Relaxed structures from a DFT study of the aqueous oxidation of the Si-Si bond of SiHF2-SiH3 (a cluster model of silicon) by H2SO5; 3 further explicit waters, its parts already together, multistep oxidation

They can include metastable forms and fragments. Learned potentials proposed many of the starting structures.

The reactants' complex (2 F, 12 H, 8 O, 1 S and 2 Si atoms, singlet), relaxed in B3LYP-D4 in a continuum of water:
25
pbc="F F F"
F -0.971 -0.726 -1.921
Si -2.003 -0.958 -0.68
F -2.993 -2.106 -1.268
Si -3.266 0.975 -0.255
O -0.253 0.797 1.94
O -0.289 0.956 0.513
S 0.65 2.256 0.033
O 0.411 2.193 -1.389
O 2.012 1.901 0.442
O 0.13 3.411 0.725
O 1.82 -1.365 -2.095
O 1.177 -1.523 2.002
O 2.741 -0.596 0.14
H -1.245 -1.615 0.399
H -3.243 1.256 1.2
H -4.666 0.73 -0.686
H -2.705 2.113 -1.018
H 0.281 -0.039 2.032
H 2.238 -0.902 -2.839
H 0.876 -1.126 -2.138
H 2.379 -0.91 -0.782
H 0.606 -2.263 1.735
H 1.599 -1.801 2.833
H 2.182 -1.043 0.858
H 2.533 0.387 0.219

The products' complex (2 F, 12 H, 8 O, 1 S and 2 Si atoms, singlet), relaxed in B3LYP-D4 in a continuum of water:
25
pbc="F F F"
F 1.733 1.357 3.103
Si 0.732 0.753 1.995
F 0.534 1.999 0.996
Si -2.025 -0.491 2.882
O -0.627 0.396 2.754
O -0.948 -0.458 -0.044
S -1.869 0.194 -1.008
O -1.008 0.405 -2.332
O -2.283 1.502 -0.537
O -2.944 -0.678 -1.434
O 1.258 1.664 -1.781
O 2.623 -0.692 -1.501
O 0.792 -2.179 -0.737
H 1.43 -0.335 1.329
H -3.091 0.123 2.065
H -1.777 -1.89 2.474
H -2.406 -0.449 4.313
H 0.033 -1.537 -0.478
H -0.172 0.932 -2.143
H 1.191 2.121 -0.923
H 1.548 2.334 -2.42
H 2.208 0.196 -1.646
H 3 -0.952 -2.357
H 1.598 -1.572 -1.105
H 0.471 -2.743 -1.464

An intermediate (2 F, 12 H, 8 O, 1 S and 2 Si atoms, singlet), relaxed in B3LYP-D4 in a continuum of water:
25
pbc="F F F"
F 2.978 -2.504 1.613
Si 1.786 -1.31 1.404
F 2.82 -0.09 1.807
Si 1.434 -1.784 -0.886
O 0.418 0.016 1.071
O -0.172 0.56 2.284
S -1.794 0.245 2.278
O -2.171 0.892 3.513
O -1.952 -1.189 2.217
O -2.309 0.927 1.079
O -0.487 1.42 -2.489
O -2.275 0.008 -1.28
O 0.739 2.052 -0.249
H 0.96 -1.776 2.533
H 0.1 -2.424 -1.06
H 1.451 -0.561 -1.731
H 2.464 -2.718 -1.416
H 0.086 0.907 -3.086
H 1.686 2.235 -0.387
H -1.568 0.537 -1.798
H -0.862 2.14 -3.026
H -2.017 -0.933 -1.289
H -2.274 0.337 -0.298
H 0.635 1.129 0.343
H 0.324 1.882 -1.151
